Simulation summary

CuPt-ordered GaAlAs2 (space group R3m), (11-20) surface, 6.1 Å film | HSEsol | E_vac − E_VBM 5.7 eV
hexagonal Nb4TaN5 (space group P-6m2), neutral Ta_Nb defect (site 1 of 2), relative to the pure elements, supercell of 40 atoms | PET-OMat-S (machine-learned potential) | ΔEf -0.1 eV
cubic CaLi2 (space group Fd-3m), neutral Vac_Ca defect, Li-rich limit, 24-atom supercell | PBEsol | ΔEf 0.9 eV
trigonal Sn5S3Se7 (space group P3m1), P_Se defect (site 6 of 7), 14.3% P doping | LDA | calculated electronic gap between occupied and empty levels 0.000 eV